According to HSE, copper silver molybdenum telluride (CuAg3Mo2Te8) (space group No. 22) (remark: doubtful: it includes the strain energy of another functional's geometry) has an E_mix (ref. Cu2MoTe4 and Ag2MoTe4, both P-42m) of -0.074 meV/atom. According to SevenNet-0 (machine-learned potential), CuAgMoTe4 (space group P222) (remark: doubtful: it includes the strain energy of another functional's geometry) has an E_mix (ref. Cu2MoTe4 and Ag2MoTe4, both P-42m) of -2.177 meV/atom.